Calculated properties

r²SCAN+rVV10 run on Zn3Te2Se [Cc] finished: phonon free energy Fph(50 K) = 24 meV per atom, phonon free energy Fph(100 K) = 19 meV per atom, phonon free energy Fph(200 K) = -5 meV per atom, phonon free energy Fph(298 K) = -40 meV per atom, phonon free energy Fph(600 K) = -192 meV per atom, phonon free energy Fph(1000 K) = -453 meV per atom